Calculated properties

formula, space group, case, method, remark, result
Na3In2GaO6, P-31m, +2% uniaxial strain along [0001], r2SCAN+rVV10+SOC, -, E(ε) − E(0) 3.270 meV atom⁻¹; axial stress under uniaxial loading (tensile positive) 4.372 GPa
In2SbSe, P4/mmm, on the lattice of In2SbTe, HSE06, -, calculated band gap 0.00 eV
Si5GeSn4, I-4m2, at 4 GPa, LDA, -, softest optical mode frequency at q = 0 (negative if unstable) 57.17 cm-1
zinc orthosilicate, I-42m, -, r2SCAN, -, electron effective mass m* 0.37 m0
ScMoN3, Ama2, -, HSE06, -, calculated minimum direct band gap 2.326 eV
PdAu5, Cmmm, -, EAM (force field), without LO-TO splitting, highest-frequency Γ mode without LO–TO splitting 140 cm-1
MgCaRh2Ge2, P4mm, -, LDA, -, atomic volume 18.0 Å³ per atom
HfRuFeAl, F-43m, -, r2SCAN, -, formation energy -0.45 eV per atom